Computed values

HSE06@PBE gives Ga2Al2SiO8 (C2/m) a calculated direct gap E_g,dir of 5.582 eV.